Calculated properties

Calculations on the unimolecular decomposition WHCl4⁻ → Cl⁻ + WHCl3 in vacuum with ωB97M-V//ωB97X-D3(BJ) (remark: not checked against measurements) yield a dissociation energy at 0 K of 2.46 eV.